## MoVIr2 (No. 123)
optB86b-vdW results
E_form: -0.41 eV/atom

## Nb2BAs (No. 194)
HSE results
volume: 14.6 Å^3/atom

## NbNi6Ge (No. 187)
SevenNet-l3i5 (machine-learned potential) results
elastic modulus C44: 43.61 GPa
ν_H: 0.374
longitudinal sound speed in the polycrystalline material: 5.547 km s⁻¹
polycrystalline transverse sound velocity: 2.484 km s⁻¹
Debye temperature Θ_D from the average sound velocity: 365.0 K

## ThCr2Si2-type SrCo2Si2 (No. 139)
SevenNet-0 (machine-learned potential) results
remark: without LO-TO splitting
highest optical phonon frequency at Γ: 365 cm^-1